DFT results

| crystal | system | method | remark | s-channel spin population in the atom's projector augmented-wave sphere [electrons] | p-projected spin density integrated over the atomic PAW sphere [electrons] |
|---|---|---|---|---|---|
| low-density amorphous structure of InGaZnO$_{4}$ at 5.24 grams per cubic centimetre | O atom (neighbours Ga at 1.81 Å (which has 4 O), Ga at 1.89 Å (4 O), In at 2.19 Å (6 O); 2.63 Å from the defect) at an O vacancy (charge +1; the missing O was bonded to 2 Ga and 1 Zn; nearest metals Ga at 1.8 Å, Ga at 1.8 Å, Zn at 2.2 Å, Ga at 3.2 Å and In at 3.4 Å) | r2SCAN | a learned potential made the glass; this form is never the stable one in HSE06 | 0.006 | 0.050 |